DFT results

Q: What does r2SCAN+D3(BJ) give for monoclinic ordered ZrS₀.₅Se₁.₅ [Pm] (remark: without LO-TO splitting)?
A: The maximum zone-center phonon frequency (no LO-TO splitting) is 306 cm⁻¹.

Q: What does HISS give for AlB2-type CrB₂ (shear strain of +2.25% between the [11̄00] and [112̄0] directions)?
A: The lowest optical-branch frequency at the BZ center (negative for an imaginary mode) is 447.3 cm⁻¹.

Q: What does DFT-HSE06 give for rhombohedral ordered In₀.₂Al₀.₈P [R3m] (external pressure of 1.5 GPa)?
A: The lowest optical-branch frequency at the BZ center (negative for an imaginary mode) is 54.78 cm⁻¹.

Task: estimate the DFT (LDA) result for monoclinic ordered Ge₀.₂₅Sn₀.₇₅O₂ [C2/m].
Answer: volume per atom 11 Å³ per atom